rev-vdW-DF2 gives the dissociation of adsorbed MoO2I2 into adsorbed MoO2I and I on Al-precovered Mo(110) (14.3 Al atoms per nm²) (A = 1.12 nm²) (remark: this method missed its lab check on clean surfaces' barriers; it may split as it lands) an activation barrier from the adsorbed reactant of 0.39 eV. rev-vdW-DF2 predicts that the reaction CHCHCC(O)CH2CH2CC* → CCHCC(O)CH2CH2CC* + H* on Ir(100) (remark: this method missed its lab check) has an activation barrier from the adsorbed reactant of 1.18 eV. r²SCAN+rVV10//rev-vdW-DF2 gives the reaction Ru(CH3)Cp(CO)2* → RuCp(CO)2* + CH3* on Ru(0001) precovered with 1.9 (Cp) per nm² (A = 1.59 nm²) (remark: the same calculation in rev-vdW-DF2 missed its lab check on clean surfaces' barriers) an activation barrier from the adsorbed reactant of 0.64 eV and an energy of the transition state relative to the gas-phase reactant of -2.73 eV. r²SCAN+rVV10//rev-vdW-DF2 predicts that Cp–SiH2 bond breaking, cyclo[CH(SiH2)CHCHCHCH]* → (Cp)* + SiH2*, on Mo/Si-terminated tetragonal MoSi2 (110) (remark: the same calculation in rev-vdW-DF2 missed its lab check) has an activation barrier from the adsorbed reactant of 0.81 eV.